Simulation summary

According to r²SCAN, Ta on the Hf site (Ta_Hf) in polar orthorhombic HfO2 (Pca2_1, #29) (total magnetization (μB): 2 for q = -1, 1 for q = -2) (remark: one charge is never the lowest (negative U); such values missed their lab check) has a relaxation energy (charge -1, from the geometry of charge -2) of 1.67 eV, a Huang Rhys factor (charge -1, from the geometry of charge -2) of 68, an effective phonon energy (charge -1, along the -1/-2 configuration coordinate) of 21 meV, an effective phonon energy (charge -2, along the -1/-2 configuration coordinate) of 22 meV and an emission width at 0 K (hole capture at charge -2) of 0.45 eV. At the HSE level, a Ga vacancy (V_Ga) in GaAs (total magnetization (μB): 3 for q = 0, 2 for q = -1) (remark: the spin is unsure; such values missed their lab check) shows a relaxation energy (charge 0, from the geometry of charge -1) of 0.18 eV, a Huang Rhys factor (charge 0, from the geometry of charge -1) of 15, an effective phonon energy (charge 0, along the 0/-1 configuration coordinate) of 11 meV, a relaxation energy (charge -1, from the geometry of charge 0) of 0.28 eV, a Huang Rhys factor (charge -1, from the geometry of charge 0) of 20 and an effective phonon energy (charge -1, along the 0/-1 configuration coordinate) of 14 meV.